HSE06 predicts that the (001) surface of Zr2TiRh3 in Immm (7.3 Å film) has a work function of 3.89 eV. PBEsol gives the (010) face of Sc-Zn-Sn compound Sc₆Zn₅Sn in Cmmm (14.2 Å slab) a work function of 3.78 eV. r2SCAN gives the (112̄0) face of Ca-Mg-In compound Ca₂MgIn₆ in P3̄m1 (9.6 Å slab) a work function of 3.96 eV. BEEF-vdW gives the (112̄0) face of La-Au-In compound LaAu₂In in P6₃/mmc (12.0 Å slab) a work function of 3.89 eV. HSE06 gives the (101̄0) face of Nb-Mo compound NbMo₆ in R3̄ (6.8 Å slab) a work function of 4.34 eV. HSE06 predicts that the (100) face of Sr-Mg-Pt-Ga compound SrMg₂PtGa in I4mm (6.6 Å slab) has a work function of 3.31 eV. r2SCAN predicts that the (100) face of nickel silicide (Ni₇Si₃) in C2/m (6.0 Å slab) has a work function of 4.82 eV. HSE12s predicts that the (100) surface of CaY3Zr2N6 in C2/m (21.3 Å film) has a work function of 2.29 eV. BLYP gives the (110) surface of RuCuAl3 in I4mm (8.8 Å film) a work function of 4.03 eV. WC predicts that the (001) surface of YScPd in Pnma (8.3 Å film) has a work function of 2.11 eV. vdW-DF2 predicts that the (001) face of Sr-Y-Ni-Ga compound SrY₂Ni₄Ga₂ in C2/m (7.8 Å slab) has a work function of 3.44 eV. r2SCAN gives the (112̄0) face of Ag-Cu-Al compound AgCuAl₄ in P3m1 (8.5 Å slab) a work function of 4.04 eV. r2SCAN predicts that the (100) face of La-Ir compound La₃Ir in Pnma (3.7 Å slab) has a work function of 2.52 eV. PBEsol predicts that the (0001) face of Cu-Al compound Cu₃Al in P6₃/mmc (8.4 Å slab) has a work function of 4.81 eV. HSE06 gives the (100) face of Ti-Cu compound TiCu₂ in Cmcm (15.7 Å slab) a work function of 4.88 eV. r2SCAN+rVV10 gives the (100) face of cobalt zirconium germanide (Co₂ZrGe₂) in I4/mmm (5.7 Å slab) a work function of 4.55 eV. r2SCAN+rVV10+SOC predicts that the (100) surface of HfRuPtSi2 in I-4m2 (3.9 Å film) has a work function of 4.68 eV. PBEsol gives the (001) face of scandium chromium telluride (ScCr₂Te₄) in C2/m (18.4 Å slab) a work function of 4.95 eV. TM gives an ultrathin sheet of CaGe₂P₂ in R3̄m (2-layer-thick film) (remark: doubtful) a work function of 3.89 eV. BEEF-vdW predicts that a (001)-cut slab of lanthanum rhodium selenide (La₃RhSe₂) (thickness ≈ 9 Å, indices referred to the ordered cell, Te substituted for the outermost Se) has a work function of 3.94 eV. r2SCAN predicts that the (100) face of Ti-Mo-Ga compound TiMo₂Ga₂ in P4/mbm (13.3 Å slab) has a work function of 4.28 eV. HSE06 gives the (0001) face of cobalt gallium germanide (Co₂GaGe₂) in P3̄m1 (14.1 Å slab) a work function of 4.88 eV. PBEsol gives the (010) face of ruthenium silicide (Ru₂Si) in Pnma (8.0 Å slab) a work function of 4.87 eV. LDA predicts that the (100) face of Y-Zn-Sn compound Y₂ZnSn in P2₁/m (11.2 Å slab) has a work function of 3.98 eV.